Compound	Space group	System	Method	Remark	Result
SnMoSSe3	Cm	sheet, 2 layers	PBE+D3(BJ)	-	nearest-neighbor distance averaged over all atoms 2.525 Å; thickness between the outermost atoms 9.411 Å; average spacing between adjacent layers 6.012 Å
PtNiGe2	P2_1/m, #11	(010) surface, 3.6 Å thick	PBE	-	nearest-neighbor distance averaged over all atoms 2.450 Å; film thickness (nucleus to nucleus) 2.757 Å; minimum interatomic distance 2.421 Å
rock-salt RbF	Fm-3m, #225	(001) surface, 11.5 Å thick	PBE	-	nearest-neighbor distance averaged over all atoms 2.829 Å; film thickness (nucleus to nucleus) 8.613 Å; minimum interatomic distance 2.818 Å
Al3As2Sb	P3m1, #156	(11-20) surface, 8.3 Å thick	PBEsol	-	nearest-neighbor distance averaged over all atoms 2.479 Å; film thickness (nucleus to nucleus) 7.258 Å; minimum interatomic distance 2.432 Å
TaMo4	-	(0001)-oriented slab, ~14 Å slab cut parallel to {111} of the cubic parent structure, with W occupying the outermost Mo sites	PBEsol	-	nearest-neighbor distance averaged over all atoms 2.622 Å; thickness between the outermost atoms 12.13 Å; distance from a substituted site to the nearest host atom in the film 2.461 Å
CoZn	P6/mmm, #191	(10-10) surface, 7.1 Å thick	PBE	-	nearest-neighbor distance averaged over all atoms 2.448 Å; film thickness (nucleus to nucleus) 5.198 Å; minimum interatomic distance 2.412 Å
rock-salt LiCl	Fm-3m, #225	(110) surface, 20.0 Å thick	PBE	-	nearest-neighbor distance averaged over all atoms 2.490 Å; film thickness (nucleus to nucleus) 18.27 Å; minimum interatomic distance 2.359 Å
MoSeTe	R3m	sheet, 1 layer	PBE+D3(BJ)	-	nearest-neighbor distance averaged over all atoms 2.600 Å; thickness between the outermost atoms 3.499 Å; lattice constant a 3.392 Å
Ti2ZrCN2	P3m1, #156	(11-20) surface, 9.3 Å thick	PBEsol	-	nearest-neighbor distance averaged over all atoms 2.074 Å; film thickness (nucleus to nucleus) 7.849 Å; minimum interatomic distance 1.975 Å
CoNiGe2	Pmn2_1, #31	(010) surface, 10.5 Å thick	PBEsol	-	nearest-neighbor distance averaged over all atoms 2.333 Å; film thickness (nucleus to nucleus) 9.756 Å; minimum interatomic distance 2.322 Å
HfCo	-	(110)-oriented slab, approx. thickness 9 Å, Fe instead of the outermost Hf	PBEsol	doubtful	nearest-neighbor distance averaged over all atoms 2.455 Å; thickness between the outermost atoms 6.122 Å; distance from a substituted site to the nearest host atom in the film 2.431 Å
Si2CGe	P-4m2, #115	(100) surface, 5.2 Å thick	PBEsol	-	nearest-neighbor distance averaged over all atoms 2.066 Å; film thickness (nucleus to nucleus) 4.751 Å; minimum interatomic distance 1.870 Å
CuSnO2	P4mm, #99	freestanding sheet, number of layers: 2	PBE+D3(BJ)	-	nearest-neighbor distance averaged over all atoms 2.025 Å; thickness between the outermost atoms 5.895 Å; average spacing between adjacent layers 4.341 Å
Hf3ZrS8	C2/m	sheet, 2 layers	PBE+D3(BJ)	-	nearest-neighbor distance averaged over all atoms 2.544 Å; thickness between the outermost atoms 8.700 Å; average spacing between adjacent layers 5.780 Å
MgCdSe2	R-3m	(11-20) surface, 3.9 Å film	PBEsol	-	nearest-neighbor distance averaged over all atoms 2.533 Å; film thickness (nucleus to nucleus) 2.405 Å; minimum interatomic distance 2.519 Å
TiMnSi2	Pmn21	(100) surface, 7.5 Å film	PBEsol	-	nearest-neighbor distance averaged over all atoms 2.380 Å; film thickness (nucleus to nucleus) 5.907 Å; minimum interatomic distance 2.308 Å